DFT results

Q: What does r²SCAN give for Si(111) contacted by CoSi2, with Ir segregation?
A: The interfacial energy σ is -0.06 J m-2.

Task: estimate the r²SCAN+rVV10 result for P4/nmm SnO(001) on R-3m CaGa2As2(10-14).
Answer: work of separation 0.51 J m-2, shortest nearest-neighbor distance across the interface 2.87 angstrom and interface dipole 0.13 eV

Task: estimate the r²SCAN+rVV10 result for In2Si2O7(110) grown on HfSe2(0001).
Answer: work of separation 0.36 J m-2, shortest nearest-neighbor distance across the interface 2.96 angstrom and interface dipole 0.70 eV

Q: What does r²SCAN with HSE06 band edges give for a largely disordered MgPt/Al2O3 stack, with 4.5 O/nm² at the interface (remark: a learned potential made the glass; doubtful)?
A: The Schottky barrier height for holes is 4.001 eV.

Task: estimate the r²SCAN+rVV10 result for RbSmO2(10-14) grown on orthorhombic CaSnO3(100).
Answer: work of separation 1.10 J m-2, shortest nearest-neighbor distance across the interface 2.00 angstrom and interface dipole -2.40 eV

Task: estimate the r²SCAN+rVV10 result for CoPt(100) grown on HfRu(110).
Answer: work of separation 4.89 J m-2, shortest nearest-neighbor distance across the interface 2.62 angstrom and interfacial contact potential 0.24 eV

Q: What does r²SCAN with HSE06 band edges give for ZrZn on GaN(10-10) (remark: this method failed its lab check)?
A: The Schottky barrier height for electrons is 0.78 eV and the Schottky barrier height for holes is 2.38 eV.

Q: What does r²SCAN+rVV10 give for MgF2(110) grown on Nb2O5(100)?
A: The work of separation is 0.80 J m-2, the shortest nearest-neighbor distance across the interface is 2.09 angstrom and the interface dipole is 0.45 eV.

Q: What does r²SCAN+rVV10 with HSE06 band edges give for a tetragonal BaTiO3(110)/Se(10-10) stack?
A: The ΔEv (BaTiO3 relative to Se) is -1.47 eV and the ΔEc (BaTiO3 relative to Se) is 0.24 eV.

Q: What does r²SCAN+rVV10 with HSE06 band edges give for a K2O(111)/Rb2Te(111) stack?
A: The ΔEv (K2O relative to Rb2Te) is 0.17 eV and the ΔEc (K2O relative to Rb2Te) is 0.87 eV.

Task: estimate the r²SCAN with HSE06 band edges result for ScCu on InGaP2(001) (remark: this method failed its lab check).
Answer: Schottky barrier height for electrons 0.50 eV and Schottky barrier height for holes 1.24 eV

Q: What does r²SCAN+rVV10 with HSE06 band edges give for monolayer HfS2 on HfTe2 (remark: this method failed a lab check: a barrier's change between two contacts, against spectra)?
A: The Schottky barrier height for electrons is 0.269 eV and the Schottky barrier height for holes is 1.784 eV.

Task: estimate the r²SCAN+rVV10 with HSE06 band edges result for a PdCoO2(01-15)/rhombohedral InSe(0001) Schottky contact (remark: this method failed a lab check: a barrier's change between two metals on one substrate).
Answer: Schottky barrier height for electrons -0.07 eV and Schottky barrier height for holes 1.19 eV

Task: estimate the r²SCAN result for Ge(100) contacted by Hf5Si3.
Answer: interfacial energy σ 0.60 J m-2

Task: estimate the HSE result for a ZnSnP2(101)/ZnSnAs2(101) stack, lattice match 3 (remark: not checked against measurements).
Answer: ΔEv (ZnSnP2 relative to ZnSnAs2) -0.46 eV and ΔEc (ZnSnP2 relative to ZnSnAs2) 0.60 eV

Q: What does r²SCAN+rVV10 give for Zr2Ni(211) grown on tetragonal YSi2(001)?
A: The work of separation is 3.83 J m-2, the shortest nearest-neighbor distance across the interface is 2.19 angstrom and the interfacial contact potential is -0.44 eV.

Task: estimate the r²SCAN+rVV10 result for P63/mmc Re(10-11) on Cmcm Ta3N5(110) (remark: this method failed a lab check: work of separation).
Answer: work of separation 3.02 J m-2

Q: What does r²SCAN give for InP(100) contacted by Hf5Si3?
A: The interfacial energy σ is -0.20 J m-2.

Q: What does r²SCAN+rVV10 give for CaPtO3(110) grown on Sr3P2O8(01-12)?
A: The work of separation is 1.69 J m-2, the shortest nearest-neighbor distance across the interface is 2.11 angstrom and the interface dipole is 1.99 eV.

Q: What does HSE give for Ga in place of Si at the interface of C54-TiSi2(010) on Si(001) (1.35×10¹⁴ per cm²) (remark: the contact is strongly strained; an idealized interface; the same calculation in r2SCAN failed its lab check)?
A: The relative energy when substituting for Si in the bulk-like region of Si (main interface site = 0) is 1.43 eV, the substitutional impurity energy in the third atomic plane of silicon, referenced to the principal interface site is 0.44 eV, the relative energy (Si site in the 2nd Si atomic layer vs. main interface site) is 0.13 eV, the relative energy when substituting for Si in the first Si atomic layer (main interface site = 0) is 0.00 eV and the segregation-profile energy at the Si site in the bulk-like region of C54-TiSi2, zero at the main interface site is 0.87 eV.

Q: What does r²SCAN+rVV10 give for HfSiS(001) grown on BaS3(001)?
A: The shortest nearest-neighbor distance across the interface is 3.30 angstrom and the interface dipole is 0.07 eV.

Q: What does r²SCAN give for Te_N substitutional defect at the interface between Pd(001) and GaN(0001) (0.71×10¹⁴/cm²) (remark: the reference site may not be converged; an idealized interface; this method failed its lab check on Si and Ge)?
A: The E(solute at interface) − E(solute in bulk GaN) is -3.25 eV.

Q: What does r²SCAN+rVV10 give for Pmmn Cu3Sn(100) on P63/mmc WSe2(0001) (remark: this method failed a lab check: work of separation)?
A: The work of separation is 0.41 J m-2.

Q: What does r²SCAN+rVV10 give for Ta2N(10-10) grown on SiC(110) (F-43m)?
A: The shortest nearest-neighbor distance across the interface is 1.89 angstrom and the interface dipole is -1.10 eV.

Task: estimate the r²SCAN+rVV10 result for BiOBr(001) grown on t-HfO2(001).
Answer: work of separation 0.23 J m-2, shortest nearest-neighbor distance across the interface 3.04 angstrom and interface dipole 0.00 eV

Task: estimate the r²SCAN with HSE06 band edges result for CdS(0001) contacted by Ni3Sb (remark: this method failed its lab check).
Answer: Schottky barrier height for electrons 0.35 eV and Schottky barrier height for holes 1.81 eV

Task: estimate the r²SCAN+rVV10 with HSE06 band edges result for monolayer HfS2 on Au(111) (remark: this method failed a lab check: a barrier's change between two contacts, against spectra).
Answer: Schottky barrier height for electrons 0.309 eV and Schottky barrier height for holes 1.744 eV

Q: What does r²SCAN+rVV10 give for NiSb(0001) grown on Al6Ge5(11-20)?
A: The shortest nearest-neighbor distance across the interface is 2.28 angstrom and the interface dipole is -0.25 eV.

Task: estimate the r²SCAN with HSE06 band edges result for AlAs(110) contacted by Yb (remark: this method failed a lab check: a barrier's change between two contacts on one III–V crystal; this method failed a lab check: a barrier's change between two nitrides or other such compounds on Si or Ge).
Answer: Schottky barrier height for electrons 0.52 eV and Schottky barrier height for holes 1.47 eV

Task: estimate the r²SCAN+rVV10 result for C2/c Ta2O5(100) on Fm-3m Ir(111) (remark: this method missed its lab check).
Answer: bulk static εzz of the film material (z along the film normal) 28.0 and bulk high-frequency dielectric constant of the film material along the film normal 5.12

Task: estimate the r²SCAN+rVV10 with HSE06 band edges result for an In(101)/Dy2O2Te(101) Schottky contact (remark: this method failed a lab check: a barrier's change between two metals on one substrate; 4f levels left out).
Answer: Schottky barrier height for electrons 0.79 eV and Schottky barrier height for holes 0.88 eV

Task: estimate the r²SCAN+rVV10 with dielectric-dependent hybrid r²SCAN band edges result for an AgAlTe2(103)/AgInSe2(103) stack, lattice match 3 (remark: not checked against measurements).
Answer: ΔEv (AgAlTe2 relative to AgInSe2) 0.33 eV and ΔEc (AgAlTe2 relative to AgInSe2) 1.57 eV